First-principles data

chalcopyrite BeGeP2 by HSE06 with spin-orbit coupling where it matters, at 300 K → hole density-of-states effective mass (HSE06) 0.62 m0
Mn3BaO6 (C2/m, no. 12) by DFT-r2SCAN → bulk elastic modulus 139 GPa
Sn8Fe7MgCu16Se32 (I-42m, no. 121) by DFT-r2SCAN → atomic volume 23 Å3/atom
(001) Ti2CaF10 surface (C2/m, no. 12) by DFT-r2SCAN → γ_surf 0.2 J/m2
Sn2TiO6 (Cmmm, no. 65) by DFT-HSE06 → calculated Eg 3.3 eV
Ti2GeC MAX phase (P63/mmc) by a learned potential, on slabs that it relaxed and DFT didn't → ⟨γ⟩_Wulff (MLIP-relaxed slabs, not DFT-relaxed) 2.44 J/m2, area fraction of the dominant facet family in the Wulff shape (MLIP-relaxed slabs, no DFT relaxation) 44.8 %, flatness of the equilibrium crystal shape from slabs relaxed with a machine-learning potential rather than DFT 1, equilibrium crystal shape (ECS) elongation from MLFF-relaxed slabs without DFT relaxation 1.27, Wulff shape sphericity (MLIP-relaxed slabs, no DFT relaxation) 0.94
(011) Al2Mo surface (Fddd, no. 70) by the study of adsorption in HSE06+D4 (starting from r2SCAN's structures) → ΔE_ads of H (HSE06-D4) -1.09 eV, ΔE_ads of S (HSE06-D4) -2.65 eV, E_ads(H) − E_ads(S) (HSE06+D4) 1.56 eV
Ca12ThTi11B24O72 (P-1, no. 2) by DFT-r2SCAN → magnetic moment per atom 0.0 Bohr magnetons per atom
(121) MoTiZr surface (Imma, no. 74) by DFT-r2SCAN → vacuum work function 3.8 eV
FeCa2LiN2 (P4_2/mnm, no. 136) by DFT-r2SCAN → atomic volume 16 Å3/atom
ULu2O6 (Immm, no. 71) by DFT-HSE06 → calculated Eg 2.8 eV
(001) Zn3Sr4Ge surface (Pmm2, no. 25) by DFT-r2SCAN → molecular N2 adsorption energy (DFT, r2SCAN) -0.43 eV
Nb36NiSr5O96 (Pm, no. 6) by DFT-r2SCAN (remark: the magnetic order is undecided) → magnetic moment per atom 0.0 Bohr magnetons per atom
(021) ordered Cu2Te2.5Se0.5 surface (Pmmn, no. 59) by DFT-r2SCAN → γ_surf 0.3 J/m2
Al2Si2O7 (P2_1/c, no. 14) by DFT-HSE06 → calculated Eg 7.1 eV
NbInO3 (C2/m, no. 12) by G0W0@r2SCAN (with r2SCAN's spin-orbit coupling added) → calculated minimum direct band gap (G0W0+SOC) 3.32 eV, calculated difference between the direct and fundamental band gaps (G0W0+SOC) 0.02 eV
GaNaK2P2 (Ibam, no. 72) by DFT-HSE06 → formation energy per atom -0.5 eV/atom
Y4TaN5 (I4), (001) surface by r2SCAN+rVV10 → γ_surf 1.3 J/m2
(201) Cu3PdZr4 surface (Cm, no. 8) by DFT-r2SCAN → γ_surf 1.8 J/m2
(001) Al3Zr4Ge surface (Pmm2, no. 25), slab: large by DFT-r2SCAN → Ead of H using r²SCAN -0.63 eV
Al4CdSb4S (Cm, no. 8) by DFT-r2SCAN → atomic volume 28 Å3/atom
In6WO12 (R-3), (21-31) surface by DFT-r2SCAN (remark: perhaps lowered by a distortion) → γ_surf 1.0 J/m2
MgLaCsTe3 (Cmcm, no. 63) by r2SCAN+rVV10 → magnetic moment per atom 0.0 Bohr magnetons per atom
(010) Co2Hf3Si3 surface (Cmcm, no. 63) by DFT-r2SCAN → vacuum work function 3.8 eV
DyTlSe2 (R-3m, no. 166) by DFT-HSE06 (remark: 4f levels left out) → calculated smallest direct band-gap energy Eg,dir 2.54 eV, calculated band gap with SOC 1.65 eV
Pb2Ca5SbBr16 (P1, no. 1) by HSEsol → calculated smallest direct band-gap energy Eg,dir 2.35 eV, density 3.91 g/cm³, energy above the convex hull of competing phases 58 meV per atom
Ir2RuSi2 (P-3m1, no. 164) by DFT-r2SCAN → density 12.86 g/cm³, energy above the convex hull of competing phases 35 meV per atom, E_coh 6.57 eV/atom, Fermi-level density of states 0.52 per eV per atom
In5Bi2Te (I4/mcm), (001) surface by r2SCAN+rVV10 → vacuum work function 4.4 eV
GeSi2As3 (Cm, no. 8) by r2SCAN+D4 → atomic volume 23 Å3/atom
CdHCl3 (P21/m) by r2SCAN+rVV10 → atomic volume 22 Å3/atom
ZrLa8Sr2Si5O26 (P1, no. 1) by DFT-HSE06 → calculated Eg 5.9 eV
HgMg2S3 (Fdd2, no. 43) by DFT-HSE06 → calculated Eg 2.8 eV